DFT results

We ran PBEsol on C-face 3C-SiC(111) with a 1:1:1 mixed CN/F/P termination (remark: counted from the hydrogen-terminated face) and found that its additional surface stress is -4.51 N/m.

When (2/3 ML Sb + 1/3 ML H)/Si(111) under an applied strain of +1.4% is calculated with PBEsol (remark: counted from the hydrogen-terminated face), the additional surface stress is -1.21 N/m.